Simulation summary

Task: estimate the PBEsol result for CeIrCoSi<sub>2</sub> (F222, #22) (remark: doubtful).
Answer: N(E) within ~0.4 eV of E<sub>F</sub> 1.608 states/eV per atom

Q: What does PBEsol give for SrInSn<sub>4</sub> (Immm, #71)?
A: The calculated VBM–CBM gap is 0.00 eV.

Q: What does r2SCAN+rVV10 give for Ge<sub>2</sub>BiNbO<sub>6</sub> (R3, #146) (on the lattice of Sn2BiNbO6)?
A: The hole conductivity effective mass (directional harmonic mean) is 0.781 m_e.

Task: estimate the MVS result for Sr2HFBr2 (P-4m2) (on the lattice of Ba2HFBr2).
Answer: calculated VBM–CBM gap 5.08 eV

Task: estimate the LDA result for InGaMgO<sub>4</sub> (R3m, #160) (+0.8% biaxial strain in the (0001) plane).
Answer: conduction-band effective mass 0.25 m_e

Task: estimate the r²SCAN result for In<sub>2</sub>SnGeS<sub>4</sub> (P2/m, #10).
Answer: average nearest-neighbor distance at the 6-coordinate S site 2.811 Å

Task: estimate the PBEsol result for YbFeIn<sub>5</sub> (P4/mmm, #123) (remark: not the ground state).
Answer: ΔH<sub>f</sub> -0.20 eV per atom

Q: What does PBEsol give for Hf<sub>3</sub>Nb<sub>3</sub>N<sub>4</sub>O<sub>6</sub> (Amm2, #38)?
A: The cell volume per atom is 13.2 A^3/atom.

Task: estimate the r²SCAN result for MgAsP (C222, #21) (+1.5% shear strain between [001] and [010]).
Answer: onset energy of strong light absorption (abs. coeff. 10/μm) 2.363 eV, reflectance at 589 nm 33.13 %, real part of the complex refractive index at 589 nm 3.705, Im(ñ) at 589 nm 0.161, real part of the complex refractive index at 193 nm 1.588 and Im(ñ) at 193 nm 2.546

Task: estimate the r2SCAN+D3(BJ) result for SiHBr<sub>3</sub> (P6<sub>3</sub>, #173) (at 8 GPa).
Answer: cell volume per atom 20.8 A^3/atom

Q: What does MACE-MPA-0 (machine-learned potential) give for HfFeRhIn (P-42m)?
A: The K<sub>0</sub> is 145 GPa.

Task: estimate the r²SCAN result for CoNi<sub>3</sub>Ge<sub>2</sub> (P4mm, #99) (+2.4% biaxial strain in the (001) plane).
Answer: strain perpendicular to the (001) plane -2.163 %

Q: What does r²SCAN give for Ge3Se4 (C2/m) (-1.6% biaxial strain in the (010) plane)?
A: The cell volume per atom is 22.5 A^3/atom.

Task: estimate the OFR2 result for Mn2FeSi (F-43m) (remark: doubtful).
Answer: magnetic moment 0.50 μB/atom

Q: What does PBEsol give for Mn<sub>2</sub>Fe<sub>5</sub>Pt (P4mm, #99)?
A: The N(E) within ~0.2 eV of E<sub>F</sub> is 1.094 states/eV per atom, the spin polarisation of the electronic states near the Fermi level is 20.20 % and the maximum local spin moment is 2.750 μB.

Q: What does r2SCAN+rVV10 give for Ti<sub>5</sub>Te<sub>4</sub> (I4/m, #87) (at 0.5 GPa) (remark: doubtful: the average over energy may be far from the value at the Fermi level itself, and can even change the other way)?
A: The N(E) within ~0.2 eV of E<sub>F</sub> is 0.716 states/eV per atom.

Task: estimate the optPBE-vdW result for Ca2Al3Ga5 (Amm2) (+2% biaxial strain in the (010) plane).
Answer: N(E) within ~0.2 eV of E<sub>F</sub> 0.241 states/eV per atom and average in-plane normal stress (+ tensile, − compressive) 1.964 GPa

Task: estimate the PBEsol result for Mn<sub>12</sub>Ge<sub>5</sub> (R32, #155) (remark: doubtful).
Answer: length of lattice vector a 6.762 Å, length of lattice vector c 15.49 Å, theoretical density 8.303 g/cm³ and mean nearest-neighbour distance 2.396 Å

Q: What does CHGNet 0.3.0 (machine-learned potential) give for TaNbMo<sub>8</sub> (P4/m, #83) (-0.5% biaxial strain in the (100) plane)?
A: The cell volume per atom is 16.3 A^3/atom.

Q: What does r²SCAN give for HfTaCoSi<sub>2</sub> (I-4m2, #119) (remark: doubtful)?
A: The ΔH<sub>f</sub> is -0.08 eV per atom.

Q: What does PET-OMAD-S (machine-learned potential) give for In<sub>3</sub>Ga<sub>2</sub>NAs<sub>4</sub> (Cm, #8)?
A: The lowest zone-centre optic mode frequency (negative when imaginary) is 43.93 cm⁻¹.

Q: What does r²SCAN give for CuGePS (R3m, #160)?
A: The cell volume per atom is 18.7 A^3/atom.

Q: What does HSE12 give for Pb<sub>2</sub>KCuS<sub>2</sub>F<sub>2</sub> (P-4m2, #115)?
A: The calculated minimum direct band gap is 2.845 eV.

Task: estimate the PBEsol result for Ti<sub>4</sub>WMn<sub>5</sub> (P4/mmm, #123).
Answer: ΔH<sub>f</sub> -0.27 eV per atom